Calculations on F-43m CdS(100) on I-4 Cu2ZnSnSe4(100) with r2SCAN+rVV10 yield an ideal work of separation of 1.80 J m⁻², a shortest nearest-neighbour distance across the interface of 2.24 Å and a dipole-induced potential shift at the interface of 0.599 eV.
With r2SCAN+rVV10, we obtain for P-3m1 TiTe2(0001) on Fm-3m NaI(100) a shortest nearest-neighbour distance across the interface of 3.91 Å and a dipole-induced potential shift at the interface of 0.0660 eV.
Calculations on Cm AlGa3N4(010) [wurtzite (11-20)] on F-43m ZnS(110), fit 2 with r2SCAN+rVV10 with HSE06 band edges yield a valence-band offset (film minus the substrate) of -0.756 eV and a conduction-band offset (film minus the substrate) of -0.428 eV.
Calculations on monolayer antimonene on Ag(100) with r2SCAN+rVV10 with HSE06 band edges (remark: this method failed a lab check: a barrier's change between two contacts, against spectra) yield a ΦBn of 0.647 eV and a ΦBp of 0.823 eV.
With r2SCAN meta-GGA, we obtain for NdAu2Al2 (P4/nmm) a mean atomic volume of 20.2 Å3/atom.
Calculations on a cubic KCl(100)/zircon-type CaCrO4(100) junction, coincidence cell 2 with r2SCAN+rVV10 with HSE06 band edges yield a valence-band offset (film minus the substrate) of 0.887 eV and a conduction-band offset (film minus the substrate) of 3.92 eV.
Calculations on the Al3Zr–SiO2 interface with r2SCAN meta-GGA (remark: a learned potential made the glass) yield an effective work function of 4.02 eV, a work function of the separated electrode of 4.11 eV and an ideal work of separation with unrelaxed surfaces of 0.817 J m⁻².
With r2SCAN+rVV10 with HSE06 band edges, we obtain for TaN(100)/1L phosphorene (remark: the sheet didn't stay whole; this method failed a lab check: a barrier's change between two contacts, against spectra) a ΦBn of 0.387 eV and a ΦBp of 1.13 eV.
With r2SCAN meta-GGA, we obtain for Bi2PdSr3 (Pnma) a formation enthalpy of -1.01 eV/atom.
Calculations on a hexagonal Mg(0001)/chalcopyrite MgGeAs2(110) junction with r2SCAN+rVV10 yield a shortest nearest-neighbour distance across the interface of 2.65 Å and a dipole-induced potential shift at the interface of -0.534 eV.
Calculations on monoclinic B4C(010) contacted by face-centered cubic Pt(100) with r2SCAN+rVV10 with HSE06 band edges (remark: this method failed a lab check: a barrier's change between two metals on one substrate) yield a ΦBn of 2.64 eV and a ΦBp of 1.14 eV.
With r2SCAN+rVV10, we obtain for a thortveitite-type Lu2Si2O7(010)/rhombohedral RbHoSe2(0001) junction an ideal work of separation of 0.875 J m⁻², a shortest nearest-neighbour distance across the interface of 2.64 Å and a dipole-induced potential shift at the interface of 2.43 eV.